DFT results

interstitial N2 molecule in amorphous In-Ga-Zn oxide (In:Ga:Zn = 5:1:3), at a site beside a void where it rests at charge 0 as an N2 molecule, with N bonded to In at 2.63 Å, and N bonded to Zn at 2.14 Å, Fermi level at the conduction band minimum, against N2 gas; HISS (remark: a learned potential made the glass; not checked against measurements; without dispersion; one site in one model); energy required to form the defect in charge state 0: 2.04 eV
B_Si in TiSi(210) (Si/Ti-terminated, site depth 5.0 Å), axes b < c < a; rev-vdW-DF2; B z-coordinate relative to the top atoms of the clean slab (positive towards vacuum): -4.97 Å; displacement Δr of B from its nominal lattice site: 0.12 Å; shortest B–Si distance: 2.18 Å; shortest B–Ti distance: 2.48 Å; Bader charge of the boron atom: -1.43 e; Δr_max (host atoms): 0.17 Å
clean (110) surface of tungsten, bis(cyclopentadienyl)dimethylhafnium adsorbed, 1.13 nm² surface unit cell, gas-phase pressure of 10 Pa; transition-state theory on rev-vdW-DF2//r2SCAN+rVV10 (remark: this method missed its lab check on desorption; the adsorbed molecule has a nearly broken bond); log10 θeq of the intact molecule at 250 °C, neglecting reactions: 0.0
AlN [P63mc], Mg on Al's site at the threading edge (a-type) dislocation, Burgers vector 1/3⟨11-20⟩, line along [0001], glide plane (1-100), core structure: 4 ring, one defect per 10.0 Å of line; r²SCAN (remark: this method missed its lab check in Si; the clean core has a lower form, which was corrected for); defect–dislocation interaction energy, attraction counted as positive, Fermi energy 0.56 eV above the valence band edge: 1.95 eV; defect–dislocation interaction energy, attraction counted as positive, Fermi energy 3.09 eV above the valence band edge: 1.60 eV
Si2H6 adsorbed on a free monolayer of MoS2, with one top S in 16 missing, coverage 0.72 per nm², intact; r2SCAN+rVV10 (remark: at best metastable, as a reacted form is lower in r2SCAN+rVV10); surface distortion energy: 0.00 eV; deformation energy of the adsorbate: 0.00 eV; interaction energy of the deformed adsorbate and surface: -0.34 eV; ΔEc,nl on adsorption (nonlocal dispersion term): -0.24 eV
monoclinic gallium oxide, Pt(Ga), 6-fold O-coordinated Ga site, mean distance 2.00 Å, total magnetic moment 0 μB for q = +1 and 1 μB for q = 0; HSE (remark: such energies were too low in their lab check); vertical optical ionization energy, electron to the conduction band, initial charge state 0: 2.25 eV
V_O + Cl near the interface of a-Al2O3 on a-In3GaZn2O8, in the amorphous In3GaZn2O8, 0.4 Å away from interface 1; HISS (remark: one site in one model; a lower structure may be missing; not checked against measurements); binding energy of Cl relative to a free Cl atom (positive if bound), Fermi level at the VBM of amorphous In3GaZn2O8: 0.02 eV; energy required to remove the Cl atom to a free atom, with the Fermi level at midgap of amorphous In3GaZn2O8: 1.62 eV; dissociation energy for release of a free Cl atom, EF = E_CBM of a-In3GaZn2O8: 3.21 eV
the gas-phase reaction SiF3(O2CH) → SiF3 + O2CH; r2SCAN-D4//PBE0-D3(BJ) (remark: not checked against measurements); enthalpy of bond dissociation at 298 K: 472.5 kJ/mol
(001)-oriented polar orthorhombic Hf0.5Zr0.5O2 (space group Pca2_1) between short-circuited (110)-oriented tungsten electrodes, 8 cation planes thick, ordered alloy, bcc W strained to fit the film, abrupt single-domain model, polarization counted from cubic fluorite, with 1 O removed for each outermost cation at its top interface; RPBE on r2SCAN+rVV10 geometries (remark: not checked against measurements); shift in the average of the top and bottom electron barriers on switching the polarization from down to up: -0.72 eV; ΔE (Pup state minus P_down state): 0.50 J/m2
cubic niobium [Im-3m], Be(Nb); PBEsol + defect scattering theory; dρ_0/dc (c → 0): 4.36 μΩ cm per at.%
diffusion of the Co self-interstitial along the Σ3 (112)[1-10] symmetric tilt grain boundary in fluorite CoSi2; GGA-PBEsol (remark: not checked against measurements; a path might leave an antisite behind; not relaxed in its magnetic state); migration barrier along the easiest direction, referenced to bulk: -0.87 eV; migration barrier in the easiest direction minus the bulk's, plus the segregation energy: -1.22 eV
gaseous RuH(CO)4, name: tetracarbonylhydridoruthenium; ωB97M-V//ωB97X-D3(BJ) (remark: not checked against measurements); ionisation energy (vertical): 7.67 eV; first adiabatic ionization energy: 6.77 eV; vertical first electron affinity: 1.84 eV; AEA: 2.41 eV; vertical detachment energy of the anion: 3.33 eV
the gas-phase dissociative ionization e⁻ + AlHF2 → AlF2 + H⁺ + 2 e⁻; ωB97M-V//ωB97X-D3(BJ) (remark: not checked against measurements); minimum energy thermochemically required for the reaction at 0 K: 17.16 eV
amorphous BN with sp² bonding, one N2 molecule, lowest-energy solute site in one amorphous cell, centred 2.8 Å from the nearest atom of the solute-free host, minimum solute–host separation r(N–B) = 2.72 Å; r2SCAN on r2SCAN+rVV10 geometries (remark: not checked against measurements; the glass is a bond-switching model; for the intact gas, which may also react with the glass); solution energy E_sol (gas-phase reference, negative = bound): 0.17 eV
initially bare monoclinic HfO2(-111), after adsorbing 5.3 HCl per nm², removal of one surface atom as H2O(g), 1.31 nm² cell; rev-vdW-DF2//r2SCAN+rVV10 (remark: not checked against measurements; a rebuilt layer, which a real surface needn't reach; an upper bound); minimum removal energy over the sites sampled, any ligands coming from the surface: 1.10 eV
wurtzite ZnO containing 4.17 at.% cadmium relative to total cations, zero pressure, one Zn46Cd2O48 SQS; HSE (remark: not checked against measurements); c-axis longitudinal speed of sound under open-circuit conditions: 6.35 km/s
non-crystalline Al2O3, reaction Al-O + H2S → Al-SH + H-O of one molecule with one Al-O bond, for one representative 1.75 Å Al–O bond, attacked Al coordinated by 4 O, leaving O by 3 Al, at 123° and 132° to the breaking bond; r2SCAN+rVV10 (remark: not checked against measurements; a learned potential made the glass; other bonds change too; the search is unsure in glasses with a metal); energy of the molecular precursor state relative to the gas-phase molecule plus the empty glass: 2.30 eV
(2×2) phase of fcc-site O on Ir(111) at 1/4 ML coverage, Cl atom (in CH3AlCl; bonded to Al) of reacted AlMe2Cl (split into CH3AlCl (on Ir and O) and CH3 (on O)), at a coverage of 0.98/nm²; RPBE ΔSCF on r2SCAN+rVV10 geometries (remark: not checked against measurements; other products may be lower); core-level Cl 2p3/2 binding-energy shift (relative to Cl bonded to Al in gaseous AlMe2Cl, after adding the adsorbate-free surface's work function): -1.32 eV
phenol adsorbed on α-cristobalite SiO2(101) with 2.4 OSiMe3 and 2.4 OH per nm², molecular adsorbate, areal density 0.61 nm⁻²; r2SCAN+rVV10 (remark: distant slab atoms move, so it may depend on the cell's size; one of several forms of this termination); surface distortion energy: 0.17 eV; deformation energy of the adsorbate: 0.02 eV; interaction energy of the deformed adsorbate and surface: -1.11 eV; ΔEc,nl on adsorption (nonlocal dispersion term): -0.40 eV
a-In–Ga–Zn–O with cation ratio In:Ga:Zn = 1:2:1, O atom (neighbours Ga at 1.90 Å (which has 4 O), Zn at 1.90 Å (4 O), In at 2.10 Å (6 O), In at 2.47 Å (6 O)), sample 3, generated by quenching, no defect introduced; LAK ΔSCF on r2SCAN geometries (remark: not checked against measurements; a learned potential made the glass); O 1s BE shift vs. mean O BE of the defect-free film: -0.13 eV
interface model 2 of SiO2 on Si(111), Si dangling bond (backed by three Si, a centre of the Pb family) near the interface, Si side of interface 2, d = 1.1 Å; TASK (remark: one site in one model; one charge is only metastable; the same calculation in HSE06 failed its lab check); Fermi energy relative to the Si VBM at which charge states +1 and 0 are equally stable: -0.22 eV
atomic Si adsorbed on Co/Si-terminated CoSi(100) precovered with 14.1 Si per nm², 1.56 nm² cell; rev-vdW-DF2 (remark: an adsorbed state may be short-lived); q_Bader(ads): 0.24 e; change in work function due to adsorption: 0.12 eV; highest adsorbate normal-mode frequency (harmonic approximation): 331 cm-1
cubic magnesium oxide [Fm-3m], Mg knock-on, one simulation of a primary knock-on atom with 6 bonds to oxygen, 0 K cell of 184 atoms, launched with 67.5 eV roughly 3° off [111] and 52° from head-on toward a bonded neighbor, launch line passing 0.2 Å from the oxygen atom 3.6 Å ahead; PBEsol on r2SCAN geometries (remark: not checked against measurements); stored energy of the relaxed damage: 9.31 eV
cubic scandium trialuminide [Pm-3m], freestanding 0.61-nm-thick (100)-oriented thin film, 3 atomic layers, Al-terminated on both sides, T = 300 K, transport along [011]; RPBE on rescaled r2SCAN geometries (remark: not checked against measurements); ballistic conductance per unit width at E − EF = -0.2 eV: 8.06 G₀/nm; ballistic conductance per unit width at E − EF = -0.1 eV: 7.52 G₀/nm; ballistic conductance per unit width at E − EF = +0.1 eV: 4.38 G₀/nm; ballistic conductance per unit width at E − EF = +0.2 eV: 4.06 G₀/nm
coherent epitaxial V film on Cu(100); r2SCAN+rVV10 (remark: this method missed its lab check on wetting); incremental formation energy per atom of layer 1 vs. unstrained bulk metal (negative values indicate wetting): 0.72 eV; film growth energy per atom for monolayer 2, referenced to the relaxed bulk metal: -0.25 eV; film growth energy per atom for monolayer 3, referenced to the relaxed bulk metal: 0.13 eV; change in surface energy on adding the first monolayer, relative to the bulk metal: 1.81 J/m2; adsorption energy per atom of the first monolayer, free-atom reference (positive = exothermic): 4.20 eV; energy per film atom to move the first monolayer from on top of the substrate to just below its top layer: -0.40 eV
gas-phase silylation Rh(CH2CHCHCH2)Cp + SiH4 → Rh(CH2CHCHCH2)(SiH3) + CpH; transition-state theory with Eckart tunneling on PW6B95-D3(BJ)//ωB97X-D3(BJ) (remark: not checked against measurements; part of the path wasn't followed, so the barrier may be higher; a far lower saddle may exist; another path may be far faster); decadic logarithm of the reaction rate constant in cm³ per molecule per second at 100 °C in the high-pressure limit: -33.2; decadic logarithm of the reaction rate constant in cm³ per molecule per second at 200 °C in the high-pressure limit: -27.7; decadic logarithm of the reaction rate constant in cm³ per molecule per second at 300 °C in the high-pressure limit: -24.7; decadic logarithm of the reaction rate constant in cm³ per molecule per second at 400 °C in the high-pressure limit: -22.8
a-In–Ga–Zn–O with cation ratio In:Ga:Zn = 1:3:6, Zn atom (bonded to 5 O; 3.16 Å from the defect) at an O vacancy (charge +2; the missing O was bonded to 1 In, 1 Ga and 1 Zn; nearest metals Ga at 2.3 Å, Zn at 2.4 Å, In at 2.5 Å, Ga at 2.7 Å and Zn at 3.2 Å); r²SCAN (remark: such values missed their lab check; a learned potential made the glass); zinc-67 quadrupolar coupling C_Q: 16.9 MHz; η (EFG): 0.53
gas-phase dissociative electron attachment e⁻ + dmamp → (CH3)2NCH2C(CH3)2⁻ + O, parent molecule: 1-dimethylamino-2-methyl-2-propoxyl radical; r2SCAN-D4//ωB97X-D3(BJ) (remark: not checked against measurements); minimum energy thermochemically required for the reaction at 0 K: 4.06 eV
an adlayer of CH3CH(CH2)CH3 on Al/Co-terminated CoAl(110), 0.91 nm² cell; rev-vdW-DF2 (remark: not checked against measurements); mean formation energy per adsorbate at 1.1 per nm², against CH4(g) and H2(g): 1.97 eV; mean formation energy per adsorbate at 2.2 per nm², against CH4(g) and H2(g): 1.95 eV; mean formation energy per adsorbate at 3.3 per nm², against CH4(g) and H2(g): 2.00 eV; mean formation energy per adsorbate at 4.4 per nm², against CH4(g) and H2(g): 2.04 eV; mean formation energy per adsorbate at 5.5 per nm², against CH4(g) and H2(g): 2.69 eV
the gas-phase dissociation Se(iPr)2 → Se(iPr) + iPr; B2GP-PLYP-D3(BJ)//ωB97X-D3(BJ) (remark: not checked against measurements); D_0: 2.50 eV
a-In–Ga–Zn–O with cation ratio In:Ga:Zn = 2:3:1, O atom (bonded to 1 In, 1 Ga and 1 Zn; 3.79 Å from the defect) at an O vacancy holding one H (charge -1; as H on metal; the missing O was bonded to 2 In, 1 Ga and 1 Zn; nearest metals In at 1.5 Å, In at 1.8 Å, In at 2.6 Å, In at 2.8 Å and Ga at 3.4 Å); r²SCAN (remark: not checked against measurements; a learned potential made the glass; metals trap two of the electrons, and in HSE06 such forms are almost never as stable as charge +1; without the cell's charged background, about 0.2 eV higher per unit of positive charge; with the core hole its sign may differ); initial-state contribution to the O 1s binding energy shift from the average over O atoms in the defect-free film: -0.98 eV; O 1s BE shift (initial state only, same atom, defective minus pristine): 0.05 eV
free-standing ZrO2 slab (parent phase: polar orthorhombic Pca21, orientation: (111), cation layers: 10), polar direction c, 46 Å² surface cell with 1 H⁺ attached to the negative face and 1 OH⁻ to the positive face; r2SCAN+rVV10 (remark: not checked against measurements); bulk-normalized polar displacement at the slab center (component along the bulk polarization): 103 %; in-plane cation–anion polar displacement magnitude δ∥ at the film center: 0.237 Å; out-of-plane cation displacement relative to the anions at the slab centre (towards the positive face): 0.181 Å